DFT results

Si(001)-(2×1)-Cl surface with SB steps (rebonded), reaction Si2H6(g) + Cl* → SiH3* + SiH3Cl(g) (exchange with a surface group; the two bonds swap partners) at a surface Si atom that is rebonded to a step, 4.73 nm² cell by r2SCAN+rVV10 → ZPE correction to the activation barrier, relative to the adsorbed state -0.03 eV, zero-point vibrational energy (ZPVE) correction to the TS energy, relative to the separated reactants 0.01 eV, ZPE contribution to the adsorption energy of the precursor state before reaction 0.03 eV
α-cristobalite SiO2(101) with 4.9 single silanols per nm², reaction O-Mo(NtBu)2(NMe2)* → O-MoH(NtBu)2* + MeN=CH2 (β-hydride elimination; following O-H* + Mo(NtBu)2(NMe2)2 → O-Mo(NtBu)2(NMe2)* + HNMe2; the grafted Mo is bonded to one O of the surface), 1.63 nm² cell by r2SCAN+rVV10 → zero-point energy difference between transition state and initial state -0.12 eV, ΔE_ZPE of the reaction, with the products at infinite separation -0.19 eV
β-Si3N4(0001) with 6.0 NH2 and 6.0 NH per nm², reaction N-H* + SiH3(NiPr2) → N-SiH3* + HNiPr2 (first ligand exchange), 1.50 nm² cell by r2SCAN+rVV10 → ZPE correction to the activation barrier, relative to the adsorbed state -0.09 eV, zero-point vibrational energy (ZPVE) correction to the TS energy, relative to the separated reactants -0.08 eV, ZPE contribution to the adsorption energy of the precursor state before reaction 0.01 eV, zero-point vibrational contribution to the energy of reaction, from isolated reactants to isolated products 0.02 eV
otherwise bare Si₀.₅Ge₀.₅(001)-2×1 surface, biaxially strained by −2.0% to match the in-plane lattice of Si, reaction Ge2H5* → GeH2* + GeH3* (decomposition of an adsorbed fragment; the group's GeH3 moves to a surface Si atom that is two bonds from its site, and its Ge atom bonds to a surface Si atom that is bonded to its site) at the two atoms of one dimer (Si-Ge2H5 and Si-H), 2.36 nm² cell by r2SCAN+rVV10 (remark: one random arrangement of the alloy; the saddle covers only part of the step) → zero-point energy difference between transition state and initial state -0.09 eV
H-saturated 4H-SiC(0001̄), reaction SiH2(g) + H* → SiH3* (insertion in a surface bond) at a surface C atom, 0.98 nm² cell by r2SCAN+rVV10 → ZPE correction to the activation barrier, relative to the adsorbed state -0.02 eV
hydroxylated β-Ga₂O₃ substrate, (010) face, OH site density 5.8 nm^-2 (terminal) and 5.8 nm^-2 (bridging), reaction (O)2GaMe* + H2O → (O)2Ga(OH)* + CH4 (co-reactant's ligand exchange; following O-H* + GaMe3 → O-GaMe2* + CH4 and then O-H* + O-GaMe2* → (O)2GaMe* + CH4; the grafted Ga is bonded to two O and two OH of the surface), 1.37 nm² cell by r2SCAN+rVV10 → ZPE correction to the activation barrier, relative to the adsorbed state -0.13 eV, zero-point vibrational energy (ZPVE) correction to the TS energy, relative to the separated reactants 0.00 eV, ZPE contribution to the adsorption energy of the precursor state before reaction 0.14 eV, zero-point vibrational contribution to the energy of reaction, from isolated reactants to isolated products 0.05 eV
adsorbate-free GaAs(111)A in its (2×2) phase, reaction SiH4(g) → SiH3* + H* (dissociative adsorption; SiH3 goes to the As atom and H to the Ga atom) at two bonded surface atoms (bare Ga and bare As), 1.66 nm² cell by r2SCAN+rVV10 → ZPE correction to the activation barrier, relative to the adsorbed state -0.02 eV, zero-point vibrational energy (ZPVE) correction to the TS energy, relative to the separated reactants 0.01 eV, ZPE contribution to the adsorption energy of the precursor state before reaction 0.03 eV, ZPE contribution to the overall reaction energy, from the separated reactants to the product 0.04 eV
clean (001) facet of m-HfO₂, etch step SF6(g) → 2 F (each on 2 Hf) + SF4 (on 1 O) (SF6 breaking its S-F bond), 1.06 nm² cell by r2SCAN+rVV10 (remark: the surface is metastable, as it has a lower form) → ZPE correction to the activation energy from the adsorbed state -0.12 eV, ZPE correction to ETS (referenced to separated reactants) -0.10 eV, zero-point energy contribution to the adsorption energy prior to reaction 0.01 eV, ZPE(product) − ZPE(separated reactants) 0.00 eV
H-covered Ge(001)-2×1, reaction GeH4(g) + H* → GeH3* + H2(g) (exchange with a surface group; the molecule's Ge atom gives one of its own H atoms to the leaving group, and takes the surface's) at a surface Ge atom, 2.56 nm² cell by r2SCAN+rVV10 → ZPE correction to the activation barrier, relative to the adsorbed state -0.12 eV, zero-point vibrational energy (ZPVE) correction to the TS energy, relative to the separated reactants -0.09 eV, ZPE contribution to the adsorption energy of the precursor state before reaction 0.03 eV, zero-point vibrational contribution to the energy of reaction, from isolated reactants to isolated products -0.10 eV
SrTiO₃(001) (tetragonal phase, TiO₂ termination, no adsorbates), etch step CF3I(g) → CF3 (on 1 O and 1 Ti) + I (on 1 Ti) (CF3I breaking its C-I bond), 1.21 nm² cell by r2SCAN+rVV10 → ZPE correction to the activation energy from the adsorbed state -0.04 eV, ZPE correction to ETS (referenced to separated reactants) -0.02 eV, zero-point energy contribution to the adsorption energy prior to reaction 0.02 eV, ZPE(product) − ZPE(separated reactants) 0.07 eV
bare Al₀.₅Ga₀.₅N(101̄0), reaction NH3(g) → NH2* + H* (dissociative adsorption; NH2 goes to the Ga atom and H to the N atom) at two bonded surface atoms (bare Ga and bare N), 1.27 nm² cell by r2SCAN+rVV10 (remark: one random arrangement of the alloy; the adsorbed state is at another site) → ZPE correction to the activation barrier, relative to the adsorbed state -0.15 eV, ZPE contribution to the adsorption energy of the precursor state before reaction 0.12 eV
HfF₄(100) surface, ligand transfer F* + SiHCl(CH3)2 → Cl* + SiHF(CH3)2, which hands Cl to a top Hf atom (originally bonded to 6 F), 1.52 nm² cell by r2SCAN+rVV10 → ZPE correction to the activation energy from the adsorbed state -0.01 eV, ZPE correction to ETS (referenced to separated reactants) 0.03 eV, zero-point energy contribution to the adsorption energy prior to reaction 0.04 eV, difference in zero-point vibrational energy between the separated products and the separated reactants 0.00 eV
fluorinated α-Al2O3(0001), with 15.3 F per nm², ligand transfer F* + GeCl4 → Cl* + GeFCl3, which hands Cl to a top Al atom (originally bonded to 3 O and 3 F), 1.37 nm² cell by r2SCAN+rVV10 → ZPE correction to the activation energy from the adsorbed state -0.02 eV, ZPE correction to ETS (referenced to separated reactants) -0.01 eV, zero-point energy contribution to the adsorption energy prior to reaction 0.01 eV
clean RuAl(110), etch step SF6(g) → F (on 1 Al) + SF5 (on 2 Ru), where the SF5 is held only through its F, with no bond from its S to the surface (SF6 breaking its S-F bond), 1.00 nm² cell by r2SCAN+rVV10 (remark: r2SCAN+rVV10's magnetism here may be an artefact) → ZPE correction to the activation energy from the adsorbed state -0.13 eV, ZPE correction to ETS (referenced to separated reactants) -0.13 eV, zero-point energy contribution to the adsorption energy prior to reaction 0 eV, ZPE(product) − ZPE(separated reactants) -0.15 eV
hydrogen-terminated Si(001)-2×1 surface with one arsenic atom just beneath the reaction site, reaction H* + H* → H2(g) (recombinative desorption) at neighbouring atoms of two dimers in one row (Si-H and Si-H), 2.36 nm² cell by r2SCAN+rVV10 → zero-point energy difference between transition state and initial state -0.13 eV, ΔE_ZPE of the reaction, with the products at infinite separation -0.15 eV
NH₂- and H-covered AlN(101̄0), each outermost Al bearing one NH₂ and each outermost N one H, reaction N-AlCl2* + NH3 → N-AlCl(NH2)* + HCl (co-reactant's ligand exchange; following N-H* + AlCl3 → N-AlCl2* + HCl; the grafted Al is bonded to one N and two NH2 of the surface), 0.93 nm² cell by r2SCAN+rVV10 → ZPE correction to the activation barrier, relative to the adsorbed state 0.03 eV, zero-point vibrational energy (ZPVE) correction to the TS energy, relative to the separated reactants 0.13 eV, ZPE contribution to the adsorption energy of the precursor state before reaction 0.09 eV, zero-point vibrational contribution to the energy of reaction, from isolated reactants to isolated products -0.07 eV
LaF₃(0001) surface, ligand transfer F* + SiCl4 → Cl* + SiFCl3, which hands Cl to a top La atom (originally bonded to 9 F; already with 1 Cl in place of as many F), 1.33 nm² cell by r2SCAN+rVV10 (remark: other bonds change too) → ZPE correction to the activation energy from the adsorbed state 0.01 eV, ZPE correction to ETS (referenced to separated reactants) 0.03 eV, difference in zero-point vibrational energy between the separated products and the separated reactants 0.02 eV
amorphous AlOF, ligand transfer F* + HCl → Cl* + HF, which hands Cl to a top Al atom (originally bonded to 4 F and 2 O), 1.39 nm² cell by r2SCAN+rVV10 (remark: one site of one small amorphous model; the saddle may be that of another motion; the starting site has a lower form) → ZPE correction to the activation energy from the adsorbed state 0.02 eV, ZPE correction to ETS (referenced to separated reactants) 0.10 eV